r2SCAN+D3(BJ) run on Bi3SbS4Br4 [No. 1], +1.2% (100) biaxial strain finished: longest Sb bond length in the first coordination shell = 2.551 Å, perpendicular strain ε_⊥ along the (100) normal = -1.126 %
r2SCAN run on K2ScSbTe3S [No. 6], [001] axis strained uniaxially by +1.2% finished: longest Sb bond length in the first coordination shell = 3.203 Å, strain averaged over the two transverse directions = -0.275 %
r2SCAN run on Al3PAsSb [No. 21], [010] axis strained uniaxially by -1% finished: longest Sb bond length in the first coordination shell = 2.619 Å, strain averaged over the two transverse directions = 0.328 %
r2SCAN+D3(BJ) run on Sb4Se3 [No. 62], under 2 GPa pressure finished: longest Sb bond length in the first coordination shell = 2.878 Å, volume strain ε_V = -11.43 %
r2SCAN run on Ga2NSb [No. 26], [100] axis strained uniaxially by -2.4% finished: longest Sb bond length in the first coordination shell = 2.692 Å, strain averaged over the two transverse directions = 0.773 %
HSE06 run on InGaPSb [No. 25], [100] axis strained uniaxially by +3% finished: longest Sb bond length in the first coordination shell = 2.780 Å, strain averaged over the two transverse directions = -0.750 %